DFT results

Task: estimate the r2SCAN result for tetragonal La2MgNi2 (P4/mbm).
Answer: plasma energy ħω_p (r2SCAN) 3.30 eV, r2SCAN resistivity of a square wire of width 8 nm at room temperature 69.9 micro-ohm cm, phonon-limited resistivity at 77 K from the Ziman formula (r2SCAN) 14.68 micro-ohm cm, temperature coefficient of the phonon-limited resistivity at room temperature 0.343 % per K, Drude relaxation time at room temperature (r2SCAN) 6.5 fs and ratio of the largest to the smallest principal resistivity calculated with r2SCAN 1.31

Q: What does r2SCAN give for orthorhombic ThSiH (Cmcm)?
A: The intrinsic resistivity at 300 K is 19.6 micro-ohm cm.